B8 BaO, (10-10) biaxial strain, ε = +1% by vdW-DF2 => strain energy per atom 1.533 meV atom⁻¹, average of the two in-plane principal stresses (tension taken as positive) 1.213 GPa
Li4SnSiS6 in Cm by SevenNet-0+D3(BJ) (machine-learned potential) (remark: without LO-TO splitting) => maximum zone-center phonon frequency (no LO-TO splitting) 537 cm-1
monoclinic Pb$_3$Sn$_2$Te$_6$Zn in C2/m by DFT (PBEsol) => formation enthalpy -0.28 eV per atom
LuGaO3 in R-3c by DFT (r2SCAN) => lowest optical phonon frequency at Γ (imaginary shown as negative) -137.6 cm-1, average high-frequency dielectric constant 4.251, orientationally averaged refractive index in the long-wavelength limit 2.062, signed birefringence (n$_ε$ − n$_ω$) -0.069
trigonal SSeTi in P-3m1 by r2SCAN+D3(BJ) => DOS within ~0.2 eV of E$_F$ 0.171 states/eV per atom
orthorhombic ordered In$_{0.25}$Ga$_{0.5}$Al$_{0.25}$As in Pmm2, (001) biaxial strain, ε = -1.6% by DFT (r2SCAN) (remark: without LO-TO splitting) => maximum zone-center phonon frequency (no LO-TO splitting) 383 cm-1
tetragonal Pd$_2$Si in I4/mmm by DFT (PBEsol) => DOS within ~0.4 eV of E$_F$ 0.452 states/eV per atom, maximum zone-centre vibrational frequency of the computational cell 360.0 cm-1
SrIrCuZn in R3m by DFT (PBEsol) => lowest optical phonon frequency at Γ (imaginary shown as negative) 64.28 cm-1, e-ph resistivity at room temperature (I ∥ ab) 14.24 μΩ-cm, c-axis resistivity due to electron-phonon scattering at room temperature 50.71 μΩ-cm, EPC constant λ 0.234, electronic mean free path ℓ at room temperature 9.869 nm